Calculated properties

crystal & symmetry & method & result \\
\hline
tetragonal CuHg$_{2}$BSe$_{4}$ & I-4, tetragonal & DFT-r2SCAN & average phonon frequency 173 cm⁻¹; first-moment Debye temperature 332 K; largest phonon DOS gap 274 cm⁻¹; zero-point energy (ZPE) 32.2 meV atom⁻¹; specific heat at constant volume at 298 K 0.232 J/g·K \\
YMoN3 & Cmcm & DFT-r2SCAN & Y phonon band center 171 cm⁻¹; Mo phonon band center 270 cm⁻¹; N phonon band center 504 cm⁻¹ \\
tetragonal NiScTeO$_{6}$ & P4$_{2}$nm, tetragonal & r²SCAN+U & Ni phonon band center 273 cm⁻¹; Sc phonon band center 277 cm⁻¹; Te phonon band center 240 cm⁻¹; O phonon band center 453 cm⁻¹ \\
cubic VFeRuAl intermetallic & F-43m, cubic & DFT-r2SCAN & average phonon frequency 263 cm⁻¹; first-moment Debye temperature 504 K; largest phonon DOS gap 47 cm⁻¹; zero-point energy (ZPE) 48.8 meV atom⁻¹; specific heat at constant volume at 298 K 0.369 J/g·K \\
tetragonal ZnIn$_{2}$SnAs$_{4}$ (zinc indium tin arsenide) & I-42m, tetragonal & r²SCAN+rVV10 & Zn phonon band center 143 cm⁻¹; In phonon band center 123 cm⁻¹; Sn phonon band center 135 cm⁻¹; As phonon band center 174 cm⁻¹ \\
monoclinic Sr$_{2}$B$_{2}$O$_{5}$ & P2$_{1}$/c, monoclinic & DFT-r2SCAN & Sr phonon band center 142 cm⁻¹; B phonon band center 893 cm⁻¹; O phonon band center 474 cm⁻¹ \\
SmIr2Si2 & I4/mmm & DFT-r2SCAN & Sm phonon band center 112 cm⁻¹; Ir phonon band center 142 cm⁻¹; Si phonon band center 350 cm⁻¹ \\
3R-MoSeS & R3m, rhombohedral & r²SCAN+rVV10 & Mo phonon band center 239 cm⁻¹; Se phonon band center 193 cm⁻¹; S phonon band center 314 cm⁻¹ \\
Ga2AlN3 & Imm2 & DFT-r2SCAN & Ga phonon band center 243 cm⁻¹; Al phonon band center 437 cm⁻¹; N phonon band center 608 cm⁻¹ \\
PtP2O6F2 & P-3 & r²SCAN+rVV10 & Pt phonon band center 204 cm⁻¹; P phonon band center 645 cm⁻¹; O phonon band center 545 cm⁻¹; F phonon band center 383 cm⁻¹ \\
cubic Ca$_{3}$NF$_{3}$ & Pm-3m, cubic & DFT-r2SCAN & Ca phonon band center 224 cm⁻¹; N phonon band center 427 cm⁻¹; F phonon band center 226 cm⁻¹ \\
orthorhombic Te$_{2}$SO$_{7}$ & Pmn2$_{1}$, orthorhombic & r²SCAN+rVV10 & Te phonon band center 178 cm⁻¹; S phonon band center 665 cm⁻¹; O phonon band center 467 cm⁻¹ \\
monoclinic LaP$_{5}$ (lanthanum phosphide) & P2$_{1}$/m, monoclinic & DFT-r2SCAN & La phonon band center 104 cm⁻¹; P phonon band center 287 cm⁻¹ \\
tetragonal La$_{2}$Pt$_{2}$O$_{5}$ (lanthanum platinum oxide) & P4$_{2}$/m, tetragonal & DFT-r2SCAN & La phonon band center 135 cm⁻¹; Pt phonon band center 152 cm⁻¹; O phonon band center 434 cm⁻¹ \\
orthorhombic ordered In$_{0.5}$Ga$_{0.5}$N & Pmc2$_{1}$, orthorhombic & DFT-r2SCAN & In phonon band center 165 cm⁻¹; Ga phonon band center 230 cm⁻¹; N phonon band center 550 cm⁻¹ \\
tetragonal KHF$_{2}$ & - & DFT-r2SCAN & K phonon band center 130 cm⁻¹; H phonon band center 1288 cm⁻¹; F phonon band center 243 cm⁻¹ \\